Calculated properties

Crystal, Symmetry, Case, Method, Remark, Result
Ti8CN3, C222, "+3% biaxial strain parallel to (001), zero out-of-plane strain", GFN1-xTB (tight binding), -, "energy relative to the unstrained cell 30.68 meV/atom; mean in-plane stress, positive in tension 11.36 GPa"
Ti4SeS7, -, "isolated sheet, uniaxially strained by -1.5% along a shortest lattice vector", PBEsol, "doubtful: the cells may differ in a second way, such as a distortion that only some of them made, so their differences needn't come from the stated change", "energy relative to the unstrained cell 2.075 meV/atom; uniaxial stress, positive in tension -1.262 N/m"